gaseous GeBr, name: bromogermylidyne radical | binary-encounter-Bethe (BEB) theory on G0W0 levels//ωB97X-D3(BJ) (remark: this method missed its lab check) | peak total electron-impact ionization cross section: 8.79 Å²
gaseous Bi(NMe2)3, name: tris(dimethylamido)bismuth | binary-encounter-Bethe (BEB) theory on Hartree-Fock orbitals with an ωB97M-V threshold (remark: this method missed its lab check) | peak total electron-impact ionization cross section: 28.0 Å²
gaseous NCl, name: nitrogen monochloride | binary-encounter-Bethe (BEB) theory on G0W0 levels//ωB97X-D3(BJ) (remark: this method missed its lab check) | peak total electron-impact ionization cross section: 4.85 Å²
gaseous ZnH(CF3), name: hydrido(trifluoromethyl)zinc | binary-encounter-Bethe (BEB) theory on Hartree-Fock orbitals with an ωB97M-V threshold (remark: this method missed its lab check) | peak total electron-impact ionization cross section: 7.28 Å²